crystal; space group; case; theory; remark; result
Ru(0001) (clean); -; band of the umbrella of CH3 bonded to O (one mode per cell) at the reacting site before the step OMe* + H* → MeOH (earlier: MeOH dissociates at a bond to H), supercell cross-section 1.0 nm²; PBEsol; not checked against measurements; absolute IR intensity A per cell (E-field perpendicular to the surface) 2.0 km/mol
substitutional vanadium at the Mo site with an adjacent H adatom in free-standing monolayer 2H-MoSe2; -; -; HSE06; "the same atoms are lower as another defect; such sites, shapes and spins missed their lab check"; "M_tot (spin only, q = +1) 1 Bohr magnetons; shortest V–Se bond length, charge state +1 2.44 Å; Bader (QTAIM) charge of the V atom, q = +1 1.29 e; shortest H–Se bond length, charge state +1 1.48 Å; h_H above the outer atomic plane (q = +1) 1.29 Å; Bader (QTAIM) charge of the H atom, q = +1 -0.01 e"
sinoite (N2OSi2); -; interstitial Cu atom (Cu_{i}); r2SCAN; "the spin is unsure; a lower state may be missing"; "number of unpaired electrons in the +2 charge state 1; number of unpaired electrons in the +1 charge state 0.0; number of unpaired electrons in the -1 charge state 0.0; local magnetic moment on the Cu atom in charge state +2, within its PAW sphere 0.45 Bohr magnetons"
monoclinic O2Zr; -; interstitial O (O_{i}), global-minimum configuration found for each charge state; HSE06; not checked against measurements; "CTL (0/-2) referenced to the valence band edge, cell volume changed hydrostatically by -1.5% 2.509 eV; CTL (0/-2) referenced to the valence band edge, cell volume changed hydrostatically by +1.5% 2.542 eV; CTL (0/-2) referenced to the valence band edge, -2% in-plane biaxial strain on (001) 2.540 eV; CTL (0/-2) referenced to the valence band edge, +2% in-plane biaxial strain on (001) 2.569 eV; ε(0/-2) − E_VBM under [100] uniaxial stress at -1% strain 2.513 eV; ε(0/-2) − E_VBM under [100] uniaxial stress at +1% strain 2.527 eV"
MoOF2* on O-precovered Mo(110), 10.7 O nm⁻²; -; cell cross-section 1.12 nm^2; rev-vdW-DF2; "this method missed its lab check on clean surfaces; the layer rearranges into a higher form than its reference, and a lower one may exist; an adsorbed state may be short-lived; the layer has a lower arrangement that the search missed"; "adsorption energy ΔE_ads (exothermic negative) -3.06 eV; E_ads − E_ads(clean surface), positive if weaker 1.39 eV"
peroxide center from intrinsic hole trapping in amorphous In2O3 (q = +2); -; on atoms within a few angstroms of one oxygen site at the valence band top, originally bonded to indium atoms at 2.05, 2.07 and 2.08 Å; HISS; "a learned potential made the glass; not checked against measurements, and a related check on crystals missed; a single hole may be bound too weakly; one site in one model; includes a lasting rearrangement of the glass"; effective electron–electron correlation energy U -0.75 eV
reaction Rh(hfac)(CO)2(g) + 5/2 chd(g) → Rh(s) + 5/2 C6H6(g) + 2 CF3CHO(g) + 2 CO(g) + CH4(g); -; chd: 1,3-cyclohexadiene, hfac: hexafluoroacetylacetonate; CCSD(T) with measured sublimation enthalpies; -; reaction enthalpy at 298 K -0.33 eV
non-crystalline Si3N4 with 4.3 surface NH2 and 4.3 surface NH per square nanometer; -; "reaction N-H* + Hf(NMe2)4 → N-Hf(NMe2)3* + HNMe2 (Hf(NMe2)4 = tetrakis(dimethylamido)hafnium) at a full inhibitor layer of trichloro(propyl)silane (bound by Si(nPr)Cl3 + H* → SiC3H7Cl2* + HCl; 2.6 per nm²), less one molecule per cell,, simulation cell cross-section 1.16 nm²"; r²SCAN+rVV10; "one patch of a glass that a learned potential made; the slab has a lower form"; "QTAIM charge of the reacting H atom at the transition state 0.49 e; QTAIM charge of the reacting Hf atom at the transition state 2.40 e"
amorphous Ga-Zn oxide (Ga:Zn = 1:1); -; "Ga atom (neighbours O at 1.82, 1.85 and 1.94 Å; H at 1.64 Å; nearest metal Ga at 2.92 Å; 1.64 Å from the defect) at an O vacancy holding one H (charge 0; as H on metal; the missing O was bonded to 2 Ga and 1 Zn; nearest metals Ga at 1.8 Å, Zn at 2.0 Å, Ga at 2.9 Å, Zn at 3.0 Å and Zn at 3.1 Å)"; LAK on r²SCAN geometries; "a learned potential made the glass; this form is never the stable one in HSE06"; "atomic s spin population ρs in the PAW sphere 0.006 electrons; atomic p spin population (PAW sphere) 0.010 electrons; d-orbital spin population in the atom's PAW sphere 0.001 electrons"
underdense amorphous InGaZnO4 of density 4.75 g/cm³; -; "O atom (of a hydroxyl; neighbours Zn at 1.96 Å (which has 4 O), Zn at 2.02 Å (4 O), In at 2.52 Å (5 O); H at 0.963 Å; 0.96 Å from the defect) at interstitial H (charge +1; as a hydroxyl; nearest metals Zn at 2.6 Å, Zn at 2.6 Å and In at 3.1 Å)"; HSE06 on r²SCAN geometries; "such values missed their lab check; a learned potential made the glass"; "C_Q (e²qQ/h) of ¹⁷O -6.64 MHz; quadrupolar asymmetry parameter ηQ 0.55"
bare RuAl(110) surface; -; "surface Ru atom (bonded to H, 6 Al and 4 Ru, and to C of the adsorbate; 0.1 Å above the adsorbate-free surface's top heavy atom; one of 2 alike) beside intact adsorbed NiCp2, adsorbed at an areal density of 1.00/nm²"; RPBE ΔSCF on r²SCAN+rVV10 geometries; "its lab check passed, but had no case like this; partly dissociated, with a bond stretched by over 18%"; Ru 3d5/2 relative binding energy (substrate line set to zero) 0.09 eV
CuAu-I ordered As2GaIn; P-4m2, tetragonal; Ti substitutional on Ga (Ti_{Ga}), ordered alloy, ground-state structure in each charge state; r2SCAN; not checked against measurements; "relaxation volume at charge +1, Fermi level at the top of the valence band 5.1 Å^3; trace of the relaxation volume tensor for q = +1, EF at the CBM 20.5 Å^3; dΔE_f/dε for (001) in-plane biaxial strain (positive in tension), q = +1, εF = 0 at the VBM -70 meV/%; slope of defect formation energy vs. tensile strain, uniaxial stress loading along tetragonal [100], charge +1, Fermi level at VBM -35 meV/%"
cubic BP; -; Ta substitutional on B (Ta_{B}), relaxed off-site Ta configuration, +2 charge state; r²SCAN + T-matrix; not checked against measurements; frequency of resonant phonon scattering 3.0 THz
isolated Ti⁰–Mn⁰ atom pair; -; lowest state found, referenced to the free atoms; scalar-relativistic ωB97M-V; not checked against measurements; "potential energy of interaction with the atoms 1.1 Å apart 28.70 eV; potential energy of interaction with the atoms 1.2 Å apart 15.46 eV; potential energy of interaction with the atoms 1.3 Å apart 8.027 eV; potential energy of interaction with the atoms 1.4 Å apart 4.290 eV; potential energy of interaction with the atoms 1.5 Å apart 2.561 eV; potential energy of interaction with the atoms 1.6 Å apart 1.590 eV"
ion-pair production in the gas phase (e + B(SiH3)Cl2 → B(SiH3)Cl⁺ + Cl⁻ + e); -; -; B2GP-PLYP-D3(BJ)//ωB97X-D3(BJ); not checked against measurements; thermochemical threshold at 0 K 8.31 eV
tetragonal F2Mg; -; Cl substitutional on F (Cl_{F}), μi = μi(pure element) for every species; HSE06; not checked against measurements; "ΔHf (EF = E_VBM + Eg/2) 3.96 eV; ground-state defect charge for EF − EV = Eg/2 0.00 e; charge-state +2 formation energy (EF at the VB maximum) 1.45 eV; charge-state +1 formation energy (EF at the VB maximum) 2.51 eV; charge-state 0 formation energy (EF at the VB maximum) 3.96 eV"
bare W(110); -; "surface W atom (bonded to 10 W, and to C of the adsorbate; 0.1 Å above the adsorbate-free surface's top heavy atom; one of 3 alike) beside reacted CoCp(CO)2 (split into C6H5CoO (on W) and CO (on W)), coverage 0.88 per nm²"; PBEsol ΔSCF on r²SCAN+rVV10 geometries; "its lab check passed, but had no case like this; other products may be lower"; "W 4f7/2 BE (vs. EF, one-point calibration to experiment) 31.01 eV; W 4f7/2 relative binding energy (substrate line set to zero) -0.38 eV"
amorphous phase of In-Ga-Zn-O with 10:1:1 cation stoichiometry; -; "O atom (neighbours Ga at 1.89 Å (which has 4 O), Zn at 2.17 Å (4 O), In at 2.18 Å (5 O), In at 2.32 Å (5 O); 2.42 Å from the defect) at an O vacancy (charge +2; the missing O was bonded to 2 In, 1 Ga and 1 Zn; nearest metals Zn at 1.9 Å, In at 2.3 Å, In at 2.5 Å, Ga at 2.5 Å and Ga at 3.6 Å)"; LAK ΔSCF on r²SCAN geometries; "not checked against measurements; a learned potential made the glass; without the cell's charged background, about 0.2 eV higher per unit of positive charge"; O 1s BE shift vs. mean O BE of the defect-free film 0.70 eV
cation–anion co-doped tetragonal ZrO2 (P42/nmc) with Gd on 3.12% of cation sites and F on 1.56% of anion sites; -; fully relaxed, single Zr31GdO63F SQS; r²SCAN+rVV10; this method missed its lab check; total energy relative to the ferroelectric orthorhombic phase (Pca21) 27.6 meV per formula unit
2×1-reconstructed (100) face of germanium with one hydrogen atom chemisorbed on every dimer atom; -; loss peak (mostly the Ge-H stretch of GeH bonded to three Ge) in the infrared difference spectrum (after less before, reacting groups only, field normal to the surface, 20 cm-1 line width) of the step Ge-H* + HfCl4 → Ge-HfCl3* + HCl, supercell cross-section 1.3 nm²; r²SCAN+rVV10; the product may have lower forms; ν̃_harm 2060 cm⁻¹
otherwise H-covered Si(001)-(2×1) with SB steps (rebonded); -; reaction SiHCl3(g) → SiHCl2* + Cl* (dissociative adsorption) at two neighbouring rebonded atoms at a step's foot (bare Si and bare Si), periodic surface cell, 4.73 nm²; r²SCAN+rVV10; "this method missed its lab check on barriers; a barrierless path may exist; a lower path may exist"; "energy barrier measured from the adsorbed state 0.40 eV; saddle-point energy relative to the separated reactants 0.01 eV; barrier for the reverse reaction 2.49 eV; ΔE‡_overall, largest rise from any state to a subsequent one 0.40 eV"
amorphous phase of In-Ga-Zn-O with 1:1:4 cation stoichiometry; -; "In atom (bonded to 5 O; 3.64 Å from the defect) at an O vacancy (charge +2; the missing O was bonded to 1 Ga and 3 Zn; nearest metals Zn at 1.8 Å, Zn at 2.3 Å, Zn at 2.3 Å, Ga at 2.3 Å and Ga at 3.2 Å)"; r2SCAN; "such values missed their lab check, which had only other elements; a learned potential made the glass; includes a lasting rearrangement of the glass"; "¹¹⁵In quadrupolar coupling constant C_Q 202 MHz; quadrupolar asymmetry parameter ηQ 0.82"
tmm adsorbed on N-terminated ε-TaN(10-11); -; tmm: trimethylenemethane; rev-vdW-DF2; this method missed its lab check; ΔEf [CH4(g)/H2(g) reference] 1.83 eV
AlF3 in its bulk form; R-3c; etch reaction AlF3(s) + 3 HCl(g) → AlCl3(g) + 3 HF(g); ωB97M-V//r²SCAN+rVV10; only r2SCAN+rVV10 has a lab check's verdict; energy change of the overall reaction per etched atom 3.91 eV
gas-phase oxidative addition IrCp(CO) + HCl → IrHCpCl(CO); -; -; ωB97X-D3(BJ); -; Ir Hirshfeld charge (product) 0.15 e
bare Cu(111) slab; -; "reaction Ru(EtCp)2 → C14H17Ru* + H* (by C-H scission; Ru(EtCp)2 = bis(ethylcyclopentadienyl)ruthenium) at a full inhibitor layer of butylamine (bound by BuNH2 → C4H10N* + ½ H2; 6.1 per nm²), simulation cell cross-section 1.48 nm²"; optB88-vdW//r²SCAN+rVV10; "not checked against measurements; a surface atom is drawn up, over an unknown barrier; an inhibitor lifts off the surface, over an unknown barrier; from a constrained structure, not a true saddle; includes a rearrangement of the surface"; "ETS − E(separated reactants) 2.37 eV; reaction barrier from the adsorbed state 2.92 eV; change in transition-state energy due to the inhibitor (inhibited − uninhibited, most favorable site on each) 2.20 eV"
amorphous phase of In-Ga-Zn-O with 2:1:2 cation stoichiometry; -; "In atom (neighbours O at 2.01, 2.06, 2.08 and 2.09 Å; nearest metal Ga at 3.20 Å; 2.88 Å from the defect) at interstitial H (charge 0; as H on metal; nearest metals Zn at 1.7 Å, Ga at 2.0 Å, In at 2.9 Å, In at 3.0 Å and Ga at 3.2 Å)"; HSE06 on r²SCAN geometries; "a learned potential made the glass; the structure isn't a minimum in HSE06; this method's Ga and In couplings were 30 to 70% too small in two measured radicals; the isotropic part lacks core polarization; this form is never the stable one in HSE06"; "isotropic ¹¹⁵In HFCC -28.5 MHz; ¹¹⁵In HFCC (smallest-magnitude principal component) -28.3 MHz; ¹¹⁵In hyperfine interaction along the principal axis of second-strongest coupling -28.3 MHz; principal hyperfine parameter Aii of ¹¹⁵In (largest in magnitude) -28.9 MHz"
aqueous Si(OH)F2-H + F⁻ reaction (Si–H scission); -; 3 additional explicit water molecules, 1 M etchant, associative mechanism; PBE0-D3(BJ)/SMD//B3LYP-D4; this method missed its lab check; "effective activation Gibbs energy at 25 °C (maximum rise above the lowest preceding minimum, reactants included) 92.4 kJ mol⁻¹; lg(k/s⁻¹) per bond from Eyring theory at 25 °C and c(etchant) = 1 mol/L -3.4"
GaN (P63mc) with Si on 2.08% of the Ga sites (9.2×10²⁰ cm⁻³); -; periodic array of neutral dopants, at the undoped r2SCAN lattice, no spin-orbit coupling; LAK on r²SCAN geometries; not checked against measurements; Fermi level referenced to the CBM in the charged, jellium-compensated undoped cell with as many conduction electrons 1.137 eV
wurtzite GaN with Sc on 41.7% of the cation sites; -; (0001) film at 0% biaxial strain, one quasi-random Ga28Sc20N48 cell; r²SCAN+rVV10; not checked against measurements; "lattice parameter a 3.333 Å; c-axis lattice constant 5.182 Å"
hydroxylated anatase TiO2(001) with 4.7 terminal OH/nm² after adsorption of 4.7 HCl/nm²; -; reaction HCl(g) → HCl(surface, split or whole), 1.28 nm^2 surface supercell; r²SCAN+rVV10; not checked against measurements; "mean reaction energy between zero coverage and this coverage -1.09 eV; interval-averaged reaction energy (coverage from 3.1/nm² to the current coverage) -1.01 eV"
amorphous phase of In-Ga-Zn-O with 2:2:1 cation stoichiometry; -; "O atom (bonded to 1 In, 2 Ga and 1 Zn; 2.52 Å from the defect) at interstitial H (charge +1; as a hydroxyl; nearest metals Ga at 2.4 Å, In at 2.5 Å, Ga at 2.5 Å, Zn at 2.6 Å and Ga at 2.9 Å)"; r2SCAN; "not checked against measurements; a learned potential made the glass; without the cell's charged background, about 0.2 eV higher per unit of positive charge; with the core hole its sign may differ"; "O 1s binding energy shift without final-state effects, relative to the O average in the defect-free film 0.24 eV; initial-state ΔBE(O 1s) vs. the same atom without the defect 0.22 eV"